CdC12N2H10Br2 (space group P-1) by r2SCAN+rVV10 => zz component of the Br electric-field-gradient tensor in its principal axis system -13.6 ×10²¹ V/m², EFG asymmetry (Br) 0.16, unsigned quadrupole coupling constant (QCC) of Br 102 MHz, highest-frequency Br NQR line 51.1 MHz
rubidium lead sulfide Rb2PbS2 (space group P21/c) by r2SCAN+rVV10 => zz component of the Pb electric-field-gradient tensor in its principal axis system -22.4 ×10²¹ V/m², EFG asymmetry (Pb) 0.70
Ti2Sb (space group P4/nmm) by r2SCAN => zz component of the Sb electric-field-gradient tensor in its principal axis system -3.50 ×10²¹ V/m², EFG asymmetry (Sb) 0.00, unsigned quadrupole coupling constant (QCC) of Sb 46.0 MHz, highest-frequency Sb NQR line 13.8 MHz
magnesium chromium selenide MgCr4Se8 (space group F-43m) by r2SCAN => zz component of the Mg electric-field-gradient tensor in its principal axis system 0.00 ×10²¹ V/m², zz component of the Cr electric-field-gradient tensor in its principal axis system 0.59 ×10²¹ V/m², EFG asymmetry (Cr) 0.00, unsigned quadrupole coupling constant (QCC) of Cr 2.16 MHz, highest-frequency Cr NQR line 1.08 MHz
K2PbGeO4 (space group Pmn21) by r2SCAN => zz component of the K electric-field-gradient tensor in its principal axis system 2.11 ×10²¹ V/m², EFG asymmetry (K) 0.93, unsigned quadrupole coupling constant (QCC) of K 3.08 MHz, highest-frequency K NQR line 1.75 MHz, zz component of the Pb electric-field-gradient tensor in its principal axis system -38.8 ×10²¹ V/m², EFG asymmetry (Pb) 0.70
NaCo(SO4)2 (space group C2/m) by r2SCAN+U => zz component of the Na electric-field-gradient tensor in its principal axis system -1.00 ×10²¹ V/m², EFG asymmetry (Na) 0.58, unsigned quadrupole coupling constant (QCC) of Na 2.52 MHz, highest-frequency Na NQR line 1.33 MHz, zz component of the Co electric-field-gradient tensor in its principal axis system -19.3 ×10²¹ V/m², EFG asymmetry (Co) 0.15
SrYCuTeSe2 (space group Cmcm) by r2SCAN+rVV10 => zz component of the Se electric-field-gradient tensor in its principal axis system 9.00 ×10²¹ V/m², EFG asymmetry (Se) 0.25
LaAgZnAl2 intermetallic (space group I-4m2) by r2SCAN => zz component of the Zn electric-field-gradient tensor in its principal axis system -2.49 ×10²¹ V/m², EFG asymmetry (Zn) 0.00, unsigned quadrupole coupling constant (QCC) of Zn 7.33 MHz, highest-frequency Zn NQR line 2.20 MHz, zz component of the Al electric-field-gradient tensor in its principal axis system 0.36 ×10²¹ V/m², EFG asymmetry (Al) 0.59
manganese fluoride MnF5 (space group Pbcm) by r2SCAN+U+rVV10 => zz component of the Mn electric-field-gradient tensor in its principal axis system 6.64 ×10²¹ V/m², EFG asymmetry (Mn) 0.66, unsigned quadrupole coupling constant (QCC) of Mn 53.0 MHz, highest-frequency Mn NQR line 14.8 MHz
SrZnOS (space group P63mc) by r2SCAN => zz component of the S electric-field-gradient tensor in its principal axis system -5.51 ×10²¹ V/m², EFG asymmetry (S) 0.00, unsigned quadrupole coupling constant (QCC) of S 9.25 MHz, highest-frequency S NQR line 4.62 MHz
Fe4Al3Si (space group P4/mmm) by r2SCAN => zz component of the Si electric-field-gradient tensor in its principal axis system -0.91 ×10²¹ V/m², EFG asymmetry (Si) 0.00
sodium cerium scandium selenide Na2CeSc2Se6 (space group C2/m) by r2SCAN+rVV10 => zz component of the Na electric-field-gradient tensor in its principal axis system -0.182 ×10²¹ V/m², EFG asymmetry (Na) 0.21, unsigned quadrupole coupling constant (QCC) of Na 0.458 MHz, highest-frequency Na NQR line 0.231 MHz, zz component of the Ce electric-field-gradient tensor in its principal axis system 5.01 ×10²¹ V/m², EFG asymmetry (Ce) 0.18
PbV(PO4)2 (space group C2/m) by r2SCAN+U => zz component of the Pb electric-field-gradient tensor in its principal axis system -16.6 ×10²¹ V/m², EFG asymmetry (Pb) 0.36, zz component of the V electric-field-gradient tensor in its principal axis system 5.59 ×10²¹ V/m², EFG asymmetry (V) 0.98, unsigned quadrupole coupling constant (QCC) of V 7.02 MHz, highest-frequency V NQR line 1.35 MHz
Mg3RhGa4 intermetallic (space group C2/m) by r2SCAN => zz component of the Rh electric-field-gradient tensor in its principal axis system 5.96 ×10²¹ V/m², EFG asymmetry (Rh) 0.09
Cu3Zn (space group Pm-3m) by r2SCAN => zz component of the Cu electric-field-gradient tensor in its principal axis system -1.91 ×10²¹ V/m², EFG asymmetry (Cu) 0.00, unsigned quadrupole coupling constant (QCC) of Cu 10.2 MHz, highest-frequency Cu NQR line 5.09 MHz, zz component of the Zn electric-field-gradient tensor in its principal axis system 0.00 ×10²¹ V/m²
Ag2TaNbO6 (space group P4/mmm) by r2SCAN => zz component of the Ag electric-field-gradient tensor in its principal axis system 0.00 ×10²¹ V/m², zz component of the Ta electric-field-gradient tensor in its principal axis system 0.074 ×10²¹ V/m², EFG asymmetry (Ta) 0.00, unsigned quadrupole coupling constant (QCC) of Ta 5.66 MHz, highest-frequency Ta NQR line 1.21 MHz, zz component of the Nb electric-field-gradient tensor in its principal axis system -0.011 ×10²¹ V/m²
rubidium potassium aluminum fluoride RbK2Al3F12 (space group R-3m) by r2SCAN => zz component of the Rb electric-field-gradient tensor in its principal axis system 3.41 ×10²¹ V/m², EFG asymmetry (Rb) 0.00, unsigned quadrupole coupling constant (QCC) of Rb 11.0 MHz, highest-frequency Rb NQR line 5.51 MHz, zz component of the K electric-field-gradient tensor in its principal axis system -1.91 ×10²¹ V/m², EFG asymmetry (K) 0.00
hafnium cobalt silicide Hf2Co3Si (space group P63/mmc) by r2SCAN => zz component of the Hf electric-field-gradient tensor in its principal axis system 5.65 ×10²¹ V/m², EFG asymmetry (Hf) 0.00, unsigned quadrupole coupling constant (QCC) of Hf 460 MHz, highest-frequency Hf NQR line 98.6 MHz, zz component of the Co electric-field-gradient tensor in its principal axis system -1.47 ×10²¹ V/m², EFG asymmetry (Co) 0.88
YRu2Al10 intermetallic (space group Cmcm) by r2SCAN => zz component of the Y electric-field-gradient tensor in its principal axis system -1.38 ×10²¹ V/m², EFG asymmetry (Y) 0.96, zz component of the Ru electric-field-gradient tensor in its principal axis system 1.90 ×10²¹ V/m², EFG asymmetry (Ru) 0.38, unsigned quadrupole coupling constant (QCC) of Ru 21.1 MHz, highest-frequency Ru NQR line 6.18 MHz
CsK2Ca2Cl7 (space group I4/mmm) by r2SCAN+rVV10 => zz component of the Cs electric-field-gradient tensor in its principal axis system 1.42 ×10²¹ V/m², EFG asymmetry (Cs) 0.00, unsigned quadrupole coupling constant (QCC) of Cs 0.118 MHz, highest-frequency Cs NQR line 0.025 MHz, zz component of the K electric-field-gradient tensor in its principal axis system -1.43 ×10²¹ V/m², EFG asymmetry (K) 0.00
rubidium potassium cadmium fluoride Rb2KCdF6 (space group P21/c) by r2SCAN => zz component of the Rb electric-field-gradient tensor in its principal axis system -2.14 ×10²¹ V/m², EFG asymmetry (Rb) 0.45, unsigned quadrupole coupling constant (QCC) of Rb 6.92 MHz, highest-frequency Rb NQR line 3.58 MHz, zz component of the K electric-field-gradient tensor in its principal axis system -0.21 ×10²¹ V/m², EFG asymmetry (K) 0.63
SrPtSn intermetallic (space group C2/m) by r2SCAN => zz component of the Sr electric-field-gradient tensor in its principal axis system -5.07 ×10²¹ V/m², EFG asymmetry (Sr) 0.20, unsigned quadrupole coupling constant (QCC) of Sr 37.4 MHz, highest-frequency Sr NQR line 6.21 MHz, zz component of the Sn electric-field-gradient tensor in its principal axis system 17.4 ×10²¹ V/m², EFG asymmetry (Sn) 0.91
scandium hafnium tantalum nitride Sc3Hf3TaN8 (space group R-3m) by r2SCAN => zz component of the Sc electric-field-gradient tensor in its principal axis system 0.56 ×10²¹ V/m², EFG asymmetry (Sc) 0.13, unsigned quadrupole coupling constant (QCC) of Sc 2.95 MHz, highest-frequency Sc NQR line 0.632 MHz, zz component of the Hf electric-field-gradient tensor in its principal axis system -4.21 ×10²¹ V/m², EFG asymmetry (Hf) 0.77
nickel rhodium selenide NiRhSe4 (space group P2/m) by r2SCAN+rVV10 => zz component of the Ni electric-field-gradient tensor in its principal axis system 2.12 ×10²¹ V/m², EFG asymmetry (Ni) 0.14, unsigned quadrupole coupling constant (QCC) of Ni 8.32 MHz, highest-frequency Ni NQR line 4.17 MHz, zz component of the Rh electric-field-gradient tensor in its principal axis system 3.45 ×10²¹ V/m², EFG asymmetry (Rh) 0.39
palladium boride Pd2B (space group Pnnm) by r2SCAN => zz component of the B electric-field-gradient tensor in its principal axis system -0.35 ×10²¹ V/m², EFG asymmetry (B) 0.68, unsigned quadrupole coupling constant (QCC) of B 0.341 MHz, highest-frequency B NQR line 0.183 MHz
Sr6Sb2N (space group P21/c) by r2SCAN+rVV10 => zz component of the Sb electric-field-gradient tensor in its principal axis system 5.78 ×10²¹ V/m², EFG asymmetry (Sb) 0.68, unsigned quadrupole coupling constant (QCC) of Sb 75.9 MHz, highest-frequency Sb NQR line 21.2 MHz, zz component of the N electric-field-gradient tensor in its principal axis system 0.15 ×10²¹ V/m², EFG asymmetry (N) 0.17
Y8NSe3S4 (space group R-3m) by r2SCAN => zz component of the N electric-field-gradient tensor in its principal axis system -0.17 ×10²¹ V/m², EFG asymmetry (N) 0.00, unsigned quadrupole coupling constant (QCC) of N 0.085 MHz, highest-frequency N NQR line 0.064 MHz, zz component of the Se electric-field-gradient tensor in its principal axis system -3.09 ×10²¹ V/m², EFG asymmetry (Se) 0.81
Ca2PaRh2 intermetallic (space group C2/c) by r2SCAN => zz component of the Ca electric-field-gradient tensor in its principal axis system -3.02 ×10²¹ V/m², EFG asymmetry (Ca) 0.53, unsigned quadrupole coupling constant (QCC) of Ca 2.98 MHz, highest-frequency Ca NQR line 0.620 MHz, zz component of the Rh electric-field-gradient tensor in its principal axis system 10.2 ×10²¹ V/m², EFG asymmetry (Rh) 0.83
Na2ZrSn3Se6 (space group C2/m) by r2SCAN+rVV10 => zz component of the Na electric-field-gradient tensor in its principal axis system -0.22 ×10²¹ V/m², EFG asymmetry (Na) 0.52, unsigned quadrupole coupling constant (QCC) of Na 0.555 MHz, highest-frequency Na NQR line 0.290 MHz, zz component of the Zr electric-field-gradient tensor in its principal axis system 5.13 ×10²¹ V/m², EFG asymmetry (Zr) 0.15
cobalt manganese tungsten oxide CoMnWO6 (space group P-31c) by r2SCAN+U => zz component of the Co electric-field-gradient tensor in its principal axis system 8.74 ×10²¹ V/m², EFG asymmetry (Co) 0.00, unsigned quadrupole coupling constant (QCC) of Co 88.7 MHz, highest-frequency Co NQR line 19.0 MHz, zz component of the Mn electric-field-gradient tensor in its principal axis system -0.45 ×10²¹ V/m², EFG asymmetry (Mn) 0.00
calcium cerium nitride CaCeN2 (space group I41/amd) by r2SCAN => zz component of the N electric-field-gradient tensor in its principal axis system 0.67 ×10²¹ V/m², EFG asymmetry (N) 0.18, unsigned quadrupole coupling constant (QCC) of N 0.333 MHz, highest-frequency N NQR line 0.264 MHz
Cr8Fe intermetallic (space group I4/mmm) by r2SCAN => zz component of the Fe electric-field-gradient tensor in its principal axis system 0.44 ×10²¹ V/m², EFG asymmetry (Fe) 0.00